Calculations on an In-for-Co substitution in Ba2UCoO6 in Fm-3m, No. 225 (1 in 4) with optB86b-vdW+U+SOC yield a net spin moment of the cell of 7.873 μB, a largest spin moment on one atom of 2.197 μB and a largest orbital moment on one atom, in size of 0.335 μB.

With r²SCAN, we obtain for TiFe4Au in F-43m, No. 216 (remark: doubtful) a density of states within about 0.4 eV of the Fermi level of 0.645 states/eV per atom, a spin polarisation near the Fermi level of -50.36 % and a largest spin moment on one atom of 2.679 μB.

Calculations on Cd3S2Se in Cc, No. 9 with r²SCAN yield a volume of 26.6 Å³/atom.

Calculations on Ti4Sb4TeSe3 in C2 with PET-MAD-S 1.6 (machine-learned potential) yield an energy of formation of -0.71 eV/atom.

Calculations on a Fe-for-Co substitution in Hf2CoGe2 in Cmmm, No. 65 (1 in 6) with GGA-PBEsol (remark: doubtful: it relaxed to a cell whose proportions differ from the given one's by over 8%) yield a substitution energy of 0.18 eV.

Calculations on a neutral Bi-on-Pd antisite defect (site 5 of 5) in Pd14AuBi in P4/mmm, No. 123 (32-atom cell) with GGA-PBEsol yield a density of states within about 0.4 eV of the Fermi level of 1.177 states/eV per atom.

With GGA-PBEsol, we obtain for Ta7Nb7V7C12P2 in R3, No. 146 (far pair) (remark: doubtful: the reference from which the result counts may be unsound) an interaction energy of the pair (negative for attraction) of -0.634 eV.

Calculations on Ag2Ga2S3Te in C2, No. 5 with HSEsol yield a theoretical widest gap near the Fermi level of 1.875 eV and a theoretical gap between filled and empty levels of 1.875 eV.

Calculations on a thin (11-20)-oriented layer of WMoGe2 (about 10 Å thick, with C for the outermost Ge) with HSE yield a work function of 3.88 eV.

Calculations on the (001) facet of PtNi2 in I41/amd, No. 141 (16.5 Å film) with r²SCAN yield a theoretical band gap of 0.00 eV.

With PBEsol+DMFT, we obtain for a neutral Se interstitial in WVS3Se in P3m1, No. 156 (36-atom cell) a largest lasting moment of a d shell in the paramagnet of 0.518 μB and a largest instantaneous moment of a d shell of 1.843 μB.

With optB88-vdW, we obtain for the neutral Ge vacancy in HfZrGe2 in R-3m, No. 166 (52-atom cell) a density of states within about 0.4 eV of the Fermi level of 0.292 states/eV per atom.

With GGA-PBEsol, we obtain for the neutral Bi vacancy (site 2 of 2) in Cs3RbAg2Bi2 in Pm, No. 6 (32-atom cell, from the pure elements) a defect formation energy of 2.34 eV.

With HSE, we obtain for CsRb2Ag3As2 in R-3m, No. 166 a shear modulus (Hill average) of 9.50 GPa, a Young's modulus (Hill average) of 24.77 GPa, an elastic constant C11 of 31.56 GPa, an elastic constant C12 of 9.34 GPa, an elastic constant C13 of 17.85 GPa and an elastic constant C33 of 43.98 GPa.

With PBEsol+DMFT, we obtain for MnFe3Co2Si2 in P-4m2 a largest lasting moment of a d shell in the paramagnet of 3.017 μB and a largest instantaneous moment of a d shell of 3.284 μB.

With r2SCAN-L, we obtain for AuCu6Ga in P-6m2 a density of states within about 0.4 eV of the Fermi level of 0.272 states/eV per atom.

Calculations on PdAu4Al in Amm2, No. 38 with HISS+SOC yield a density of states within about 0.2 eV of the Fermi level of 0.275 states/eV per atom.

With r²SCAN, we obtain for a neutral As-on-Ga antisite defect (site 1 of 4) in Ga2AlN2As in Pm, No. 6 (24-atom cell) a mean outward shift of the defect site's first shell of neighbours of 0.133 Å and a largest shift of a host atom of 0.631 Å.

Calculations on a Si-for-Bi substitution in Sr4BiP2 in I-42d, No. 122 (1 in 4) with HSE yield a density of states within about 0.4 eV of the Fermi level of 0.595 states/eV per atom.

With LDA, we obtain for the (010) surface of NiSn2 in Pnma (4.0 Å film) (remark: doubtful) a density of states within about 0.2 eV of the Fermi level of 0.776 states/eV per atom.

Calculations on a neutral Ta-on-Ge antisite (next to 1 Ge, 3 Hf and 5 Ta) in Hf2Ta3Ge4 in P21/c (36-atom cell, from the pure elements) with LDA (remark: doubtful: it includes the strain energy of another functional's geometry) yield a defect formation energy of 3.16 eV.

Calculations on a neutral Sc-on-Zr antisite in Sc4ZrCu in P4/mmm (24-atom cell, from the pure elements) with LDA (remark: doubtful: it includes the strain energy of another functional's geometry) yield a defect formation energy of 0.08 eV.

Calculations on the (110) facet of Au8Sn in I4/mmm, No. 139 (12.5 Å film) with PBEsol+D3(BJ)-ATM yield a surface energy of 1.73 J/m2.

With HSE06+D3(BJ), we obtain for a nanosheet of MnFeS2 in P-4m2, No. 115 (2 layers) a density of states within about 0.2 eV of the Fermi level of 0.338 states/eV per atom, a spin polarisation near the Fermi level of 98.70 % and a largest spin moment on one atom of 3.920 μB.

Calculations on a Te-for-B substitution in hexagonal Mg3BN3 (1 in 6) with r2SCAN+rVV10 yield a net spin moment of the cell of 1 μB and a largest spin moment on one atom of 0.183 μB.

With r2SCAN+rVV10, we obtain for a neutral Mn-on-Br antisite in K4MnBr6 in R-3c (44-atom cell, from the pure elements) (remark: doubtful: it includes the strain energy of another functional's geometry) a defect formation energy of 6.47 eV.

Calculations on the (0001) facet of Pt3Pd in P63/mmc, No. 194 (4.6 Å film) with MACE-MPA-0 (machine-learned potential) yield a surface energy of 1.39 J/m2.

Calculations on a neutral Rh vacancy in ScRhGaAl4 in P4/mmm (28-atom cell) with GGA-PBEsol yield a density of states within about 0.4 eV of the Fermi level of 0.334 states/eV per atom.

With HSE, we obtain for the (0001) surface of RhCu3Ga3 in P63/m (10.3 Å film) a work function of 4.65 eV.

With HSE06+D3, we obtain for a nanosheet of CuGeO3 in C2/m, No. 12 (1 layer) (remark: not the ground state) a largest spin moment on one atom of 0.737 μB.

Calculations on a neutral Ag-on-Sc antisite (4-fold site) in Sc6AgTe2 in P-62m (27-atom cell) with OFR2 yield a density of states within about 0.4 eV of the Fermi level of 1.004 states/eV per atom.

With HSE, we obtain for Cs2Tl3IBr4 in Cm, No. 8 a density of 4.895 g/cm³, a mean distance to the nearest neighbour of 3.386 Å, a lattice constant a of 17.80 Å, a lattice constant b of 4.918 Å, a lattice constant c of 12.68 Å and a β of the conventional cell of 125.9 °.